compound, symmetry, system, method, remark, result
ZnO, -, "arsenic substitutional on zinc, most stable geometry for each charge state", DD-r²SCAN, not checked against measurements, "relaxation volume ΔV_rel of the +1 charge state, Fermi energy at the valence band edge 7.1 Å3; ΔV_rel (q = +1, EF = EC) 9.5 Å3; change in formation energy per unit tensile biaxial strain in the (001) plane for charge state +1 with the Fermi level at the valence band maximum 2 meV/%; formation energy change per unit tensile strain under [100] uniaxial stress, q = +1, EF at the valence band maximum 1 meV/%"
wurtzite Al0.75Sc0.25N with 2.08% Gd on the cation sublattice, -, "stress-free, Al35Sc12GdN48 SQS supercell, one configuration, monodomain", hybrid DFT (HSE06), the same calculation in r2SCAN+rVV10 missed its lab check, "d33 15.0 pm/V; d31 -5.6 pm/V; d15 -2.8 pm/V; effective d33,f of a film clamped by its substrate, along c 9.08 pm/V"
aqueous half-reaction [SeO2(OH)2] + 2 e⁻ ⇌ [SeO3]²⁻ + H2O, -, -, DLPNO-CCSD(T)/CBS//B3LYP-D4 plus ωB97M-V/SMD solvation with no outer waters and a literature proton hydration energy, the same calculation in ωB97M-V/SMD missed its lab check; the method's mean absolute error on like measurements is 0.29 V, E° vs SHE 0.66 V
Si3N4 on Si(111), -, N atom (bonded to 3 Si at 1.62 to 1.75 Å; 5.5 Å into the amorphous Si3N4 from the interface) in a stack, HSE06 ΔSCF, atoms' shifts narrowly missed their lab check; one small model of the interface, N 1s BE shift (reference: mean peak position inside the amorphous Si3N4 film) 0.04 eV
cyclo[C(CHC)CCHCHCH]* on Al-terminated RuAl(100), -, -, RPBE//rev-vdW-DF2, the same calculation in rev-vdW-DF2 missed its lab check, formation energy relative to CH4(g) and H2(g) 10.68 eV
dissociative electron attachment to gas-phase InF(OH) producing InF⁻ and OH, -, -, B2GP-PLYP-D3(BJ)//ωB97X-D3(BJ), not checked against measurements, minimum energy thermochemically required for the reaction at 0 K 1.26 eV
reaction Ir(MeCp)(cod)* → Ir(cyclo[CCH2CH2CHCHCH2CH2CH])(MeCp)* + H* on Ir(111) precovered with 0.6 (MeCp) per nm², -, "1.61 nm² cell, cod: 1,5-cyclooctadiene", harmonic transition-state theory on RPBE//rev-vdW-DF2, "any barrier to entering the layer is left out; may be too fast, as any rise to the separated fragments isn't counted", "log10(reaction probability per collision from the gas) at 300 °C, site blocking by the layer ignored -26.4"
C, Fd-3m, "Se on C's site, charge 0, atom: C with 3 C at 1.47 to 1.55 Å and 1 Se at 1.83 Å, 1.8 Å from the defect", PBEsol ΔSCF on r²SCAN geometries, such values missed their lab check, change in carbon 1s binding energy from its perfect-crystal value -1.55 eV